DFT results

WMoSe4 [Pmmn], +1% uniaxial strain along [010], other dimensions held / MACE-MPA-0+D3(BJ) (machine-learned potential) / energy relative to the unstrained cell: 0.443 meV/atom / uniaxial stress, positive in tension: 0.640 GPa
Mg2AsO5 [Pnnm, no. 58], uniaxial strain ε = -3% along [010] / SevenNet-0 (machine-learned potential) / energy relative to the unstrained cell: 2.799 meV/atom / uniaxial stress, positive in tension: -2.104 GPa
Ruddlesden-Popper Ba2ZrO4 [I4/mmm, no. 139], under uniaxial strain of +3% in the [110] direction, other dimensions fixed / GGA-PBE / energy relative to the unstrained cell: 8.257 meV/atom / uniaxial stress, positive in tension: 5.114 GPa
Zn2SSe [P-4m2, no. 115], +0.5% biaxial strain parallel to (001) / CHGNet 0.3.0+D3(BJ) (machine-learned potential) / energy relative to the unstrained cell: 0.093 meV/atom / mean in-plane stress, positive in tension: 0.156 GPa